First-principles data

(101) surface of α-cristobalite SiO2 with 4.9 Q³ silanols/nm², band of the Hf-O stretch of O bonded to Hf and Ti (mixed with the Hf-O stretch of OH bonded to Hf; one mode per cell) at the reacting site after the step Hf-O-H* + Ti(OMe)4 → Hf-O-Ti(OMe)3* + MeOH (earlier: HfCl4 binds at O-H and loses Cl as HCl, then H2O replaces the grafted group's Cl with OH, releasing HCl (three times)), simulation cell of 1.6 nm² / r2SCAN+rVV10 (remark: the product may have lower forms) / average length of the bonds undergoing the stretching vibration 2.075 Å / Cartesian spring constant between the bonded atoms along the internuclear axis 8.1 eV/Å²